formula & space group & system & theory & result \\
\hline
tetragonal Ir₅Pt & P4/mmm & - & r²SCAN & a-axis lattice constant 2.726 Å; lattice parameter c 11.62 Å; density ρ 22.24 g/cm^3; mean nearest-neighbor separation 2.697 Å; minimum atomic pair distance r_min 2.683 Å \\
monoclinic PdPt₉Al₆ & Cm & close dopant pair & r²SCAN & a-axis lattice constant 10.84 Å; b lattice parameter 7.961 Å; lattice parameter c 10.75 Å; closest separation of the Pd atom pair 2.728 Å \\